With HSE06, we obtain for Cs2PtS2 [Immm] an isotropic aggregate VS of 1.668 km/s and a θD^el of 179.7 K.
Calculations on V5Fe2Ru [Cmmm] with PET-OMat-S (machine-learned potential) yield an isotropic aggregate VS of 3.458 km/s and a θD^el of 493.9 K.
Calculations on Ba3SrSn2S8 [C2] with MACE-MPA-0 (machine-learned potential) yield an isotropic aggregate VS of 1.921 km/s and a θD^el of 204.1 K.
Calculations on BeCd2Zn2S5 [Imm2] with PBEsol yield an isotropic aggregate VS of 2.568 km/s and a θD^el of 315.2 K.
With HSE06, we obtain for Mg4SO3 [Amm2] an isotropic aggregate VS of 2.981 km/s and a θD^el of 409.7 K.
Calculations on Si6SnC2Ge3 [Fmm2] with GFN1-xTB (tight binding) yield an isotropic aggregate VS of 3.174 km/s and a θD^el of 392.2 K.
Calculations on ScGe2TaO6 [Amm2] with PBEsol yield an isotropic aggregate VS of 2.465 km/s and a θD^el of 349.2 K.
Calculations on La4RuIrAg2 [Pm] with PET-OMat-S (machine-learned potential) yield an isotropic aggregate VS of 1.369 km/s and a θD^el of 153.0 K.
Calculations on Sc4RhIn [P4/mmm] with PBEsol yield an isotropic aggregate VS of 2.218 km/s and a θD^el of 270.1 K.
Calculations on Cs3Ga3Sb2AsH3 [R3] with PBEsol yield an isotropic aggregate VS of 1.926 km/s and a θD^el of 214.3 K.
Calculations on Ta4ZrTi3Si4 [C2/m] with PET-OMat-S (machine-learned potential) yield an isotropic aggregate VS of 3.099 km/s and a θD^el of 405.6 K.
With HSE06, we obtain for Cs2AcLaSe4 [P2/m] an isotropic aggregate VS of 1.849 km/s and a θD^el of 182.6 K.
Calculations on CsC4N3 [P-1] with PBEsol yield an isotropic aggregate VS of 1.024 km/s and a θD^el of 119.7 K.
With r2SCAN, we obtain for SnPtS4 [Imma] an isotropic aggregate VS of 2.415 km/s and a θD^el of 283.4 K.
With PBEsol, we obtain for AlIn3P3As [Pm] an isotropic aggregate VS of 2.688 km/s and a θD^el of 306.8 K.
With MACE-MPA-0 (machine-learned potential), we obtain for TiGeN2O [Cc] an isotropic aggregate VS of 3.068 km/s and a θD^el of 404.4 K.
With PBEsol, we obtain for Cd3Zn2SeSTe3 [Cm] an isotropic aggregate VS of 1.780 km/s and a θD^el of 195.5 K.
With HSE06+D3(BJ), we obtain for BaSeSO6 [R3] an isotropic aggregate VS of 1.098 km/s and a θD^el of 131.6 K.
Calculations on Fe2Pd5Pt [I4/mmm] with EAM (force field) yield an isotropic aggregate VS of 2.269 km/s and a θD^el of 315.8 K.
With MACE-MPA-0 (machine-learned potential), we obtain for Rh3Pd2PtO6 [C2/m] an isotropic aggregate VS of 2.060 km/s and a θD^el of 297.4 K.
With HSE06, we obtain for LiSn2Cl5 [P1] an isotropic aggregate VS of 1.140 km/s and a θD^el of 121.0 K.
Calculations on Hf3ZrGeSi [C2] with PET-MAD-S 1.6 (machine-learned potential) yield an isotropic aggregate VS of 2.784 km/s and a θD^el of 343.4 K.
With GAM, we obtain for Na4AuBr3 [Cmmm] an isotropic aggregate VS of 1.585 km/s and a θD^el of 170.9 K.
Calculations on BaSrSc2Te6 [Cm] with PBEsol yield an isotropic aggregate VS of 1.490 km/s and a θD^el of 150.6 K.
Calculations on BaCa3BiTe2Br [Immm] with PET-OMat-S (machine-learned potential) yield an isotropic aggregate VS of 1.937 km/s and a θD^el of 193.6 K.
Calculations on BaCa2S3 [Immm] with HSE06 yield an isotropic aggregate VS of 3.160 km/s and a θD^el of 350.1 K.
Calculations on VCoSi [P-62m] with PBEsol yield an isotropic aggregate VS of 4.120 km/s and a θD^el of 602.9 K.
Calculations on MnFe2CuN [P4/mmm] with PBEsol yield an isotropic aggregate VS of 3.243 km/s and a θD^el of 500.3 K.
With PET-OMAD-S (machine-learned potential), we obtain for Co2AlSi3 [Pn-3m] an isotropic aggregate VS of 4.054 km/s and a θD^el of 573.6 K.
With PBEsol, we obtain for InGaY4N6 [Cm] an isotropic aggregate VS of 2.862 km/s and a θD^el of 383.3 K.
With r2SCAN+rVV10, we obtain for InAlS2 [Cm] an isotropic aggregate VS of 2.263 km/s and a θD^el of 259.2 K.
Calculations on CdHg3SeS2Te [Cm] with PBEsol yield an isotropic aggregate VS of 1.386 km/s and a θD^el of 153.0 K.